Crystal	System	Method	Remark	Net Rh growth per cycle (400 °C) [atoms/nm²]
thermal ALD of Rh on Rh(111) from RhF6, then AlH3(N(CH3)3)	doses: 10 Pa for 2 s then 100 Pa for 10 s, with 5 s purges	a mean-field microkinetic model on rev-vdW-DF2 (worse than guessing on published processes)	this model missed its lab check; by-products leave only because the model's crowding weakens their binding; the cycles deposit an excess of the co-reactant's metal, off the film's composition, with solid C favoured; the co-reactant alone keeps depositing its own metal; the outcome rests on a by-product's vapour pressure, which is very unsure	2.6